With HSE06 ΔSCF on r2SCAN geometries, we obtain for a vacant Cd site in zinc-blende cadmium telluride (charge -2, atom: Cd with 4 Te at 2.78 to 2.88 Å, 4.5 Å from the defect) (remark: such values missed their lab check, which had only other elements) a core-level Cd 3d binding-energy shift (relative to the perfect crystal) of -0.62 eV.